Simulation summary

Q: What does DFT-r2SCAN give for the (120) surface of zirconium sulfide Zr21S8 (space group I4/m, #87)?
A: The surface energy γ is 1.69 J/m².

Task: estimate the r2SCAN+rVV10 result for KThPa2O3N3 (space group C2/m, #12).
Answer: density ρ 8.19 g/cm3, energy above the convex hull of competing phases 121 meV/atom and cohesive energy 7.05 eV per atom

Q: What does r2SCAN+rVV10 give for Ba2Mg2As2S (space group R-3m, #166)?
A: The density ρ is 4.22 g/cm3, the energy above the convex hull of competing phases is 1 meV/atom and the cohesive energy is 3.99 eV per atom.

Task: estimate the derived from HSE06, and from the study of doping limits (r2SCAN, against HSE06's band edges) result for AgCu2PSe4 (space group I-42m).
Answer: energy difference between the n-type and p-type doping limits 1.20 eV

Q: What does r2SCAN+rVV10 give for the (11-20) surface of KSnP (space group P63mc)?
A: The surface energy γ is 0.65 J/m².

Q: What does DFT-HSE06 give for Hf3GeO8 (space group I-42m)?
A: The calculated smallest valence-to-conduction band separation at the same k-point is 6.56 eV and the calculated energy gap including spin-orbit interaction is 6.35 eV.

Task: estimate the DFT-r2SCAN result for the (110) surface of Zr2VMnGe2 (space group P-4m2).
Answer: vacuum work function 4.02 eV

Q: What does DFT-HSE06 give for the lutetium chromium oxide Lu2CrO6 (space group P2_12_12_1, #19)?
A: The calculated E_g is 2.10 eV.

Q: What does DFT-r2SCAN give for Hf10C6As5 (space group P2/m, #10)?
A: The G-modulus is 85 GPa and the modulus of elasticity is 216 GPa.

Task: estimate the DFT-r2SCAN result for an interstitial helium atom in strontium titanium nitride Sr2Ti6N9 (space group P-31m, #162) (remark: in a cell of 17 atoms).
Answer: binding energy of a single interstitial He atom -0.40 eV and V(host + one He atom) − V(host) 1.1 Å^3

Task: estimate the DFT-PBEsol result for the (041) surface of Zr-In compound ZrIn (space group Cmcm, #63).
Answer: surface energy γ 1.44 J/m²

Q: What does DFT-HSE06 give for SrAcAlTiO6 (space group R3m, #160)?
A: The calculated E_g is 4.18 eV.

Task: estimate the DFT-r2SCAN result for the lanthanum copper titanium oxide LaCu3Ti4O12 (space group Im-3, #204).
Answer: V/N 10.4 A^3/atom

Q: What does r2SCANh give for CuGa15As15At (space group Cm, #8)?
A: The total magnetic moment per atom is 0.00 μ_B/atom.

Task: estimate the r2SCAN, at 300 K result for SrGa2SeS3 (space group Fddd).
Answer: electron density-of-states effective mass 0.95 m0 and m*_DOS,h 2.02 m0

Q: What does QSGW give for LaOSe (space group Cmce, #64)?
A: The calculated E_g is 2.09 eV.

Q: What does G0W0@r2SCAN give for BaZnSi3P4 (space group P2_1/m, #11)?
A: The calculated QP gap at the G0W0 level is 1.46 eV.

Task: estimate the a fit to the RPA's screening (on r2SCAN's bands) result for the lutetium copper selenide LuCuSe2 (space group C2/m, #12).
Answer: range-separation parameter μ 1.28 Å⁻¹

Task: estimate the DFT-r2SCAN result for the rubidium bismuth oxide RbBiO2 (space group C2/c, #15).
Answer: density ρ 6.34 g/cm3, energy above the convex hull of competing phases -27 meV/atom and cohesive energy 3.64 eV per atom

Q: What does DFT-r2SCAN give for the hafnium carbide Hf2C (space group Fd-3m, #227)?
A: The density ρ is 12.41 g/cm3, the energy above the convex hull of competing phases is 8 meV/atom, the cohesive energy is 7.55 eV per atom and the N(E_F) is 0.32 per eV per atom.

Task: estimate the DFT-r2SCAN result for Sn2IrO6 (space group Pmma).
Answer: formation enthalpy -1.53 eV per atom

Q: What does DFT-r2SCAN give for Sr2Ca2YbC3P2 (space group Pnma, #62)?
A: The density ρ is 4.30 g/cm3, the energy above the convex hull of competing phases is 60 meV/atom and the cohesive energy is 4.69 eV per atom.

Task: estimate the DFT-r2SCAN result for Zr5CTe3 (space group Pnma, #62).
Answer: V/N 27.1 A^3/atom

Task: estimate the r2SCAN+rVV10 result for the (001) surface of magnesium tantalum nitride MgTaN2 (space group I4_1/amd, #141).
Answer: surface energy γ 1.61 J/m²